First-principles data

When Au2 Pt3 Rh3 Zn4 (I4/mmm) is calculated with DFT (r2SCAN), the heat of formation is -0.3 eV per atom.

When Au2InAlS2Se2 (C2) (-2% biaxial strain in the (010) plane) is calculated with hybrid DFT (HSE06), the computed minimum direct band gap is 2.806 eV.

We ran DFT (r2SCAN) on GeSe2 (Pa-3) (remark: doubtful) and found that its mean density of states in a window of roughly ±0.4 eV centred on E_F is 0.313 states/eV per atom.

We ran DFT (PBEsol) on Fe3 Ge2 Pb1 (P-6m2) and found that its transverse acoustic velocity v_T in polycrystalline form is 2.356 km/s and its Debye temperature derived from elastic moduli is 315.3 K.